Computed values

Compound, System, Functional, Remark, Result
bare (0001) face of ruthenium, "reaction Ru(cymene)(chd) → C16H21Ru* + H* (by C-H scission; Ru(cymene)(chd) = (1,3-cyclohexadiene)(p-cymene)ruthenium) at a full inhibitor layer of acetylacetone (enol) (bound by Hacac → C5H7O2* + ½ H2; 2.5 per nm²), surface cell area 1.57 nm²", r2SCAN+rVV10, "not checked against measurements; a spectator ligand has slipped on or left its metal; other bonds change too; the inhibitors move aside, over an unknown barrier", energy of the adsorbed products relative to the separated reactants -0.29 eV
amorphous HfO2 with 6.7 OH per nm², "reaction HfCp2Me2 → Hf(C5H5)2Me* + Me* (HfCp2Me2 = bis(cyclopentadienyl)dimethylhafnium), 1.19 nm² cell", r2SCAN+rVV10, not checked against measurements; one patch of a glass that a learned potential made, energy of the adsorbed products relative to the separated reactants -1.03 eV
CH2CC* → CH2* + C2* on the Si-terminated C49-TiSi2(021) surface (a < c < b), -, r2SCAN+rVV10//rev-vdW-DF2, not checked against measurements, reaction energy with each species adsorbed separately 0.26 eV
reaction Si2H6* → SiH3SiH2* + H* on Si-terminated ZrSi2(021) (axes c < a < b), -, r2SCAN+rVV10//rev-vdW-DF2, not checked against measurements; a pose with a barely broken bond is lower, reaction energy with each species adsorbed separately -1.55 eV